First-principles data

hulsite (Fe3O2(BO3)) was studied in r2SCAN+U, where its E_form equals -1.9 eV per atom. Te3SeO8 [P-1, No. 2] was studied in r2SCAN+rVV10, where its E_form equals -1.0 eV per atom.